| crystal | system | theory | remark | monolayer thickness (from the uncoated surface's top atom to the molecules', not counting H) [Å] |
|---|---|---|---|---|
| bare (111)-oriented copper surface | ordered monolayer of the alkyne C6H10 (R-C≡CH → RCC* + ½ H2, R = butyl), coverage 5.21 molecules nm⁻², 2 per surface cell | rev-vdW-DF2 | this kind of calculation missed its lab check | 6.7 |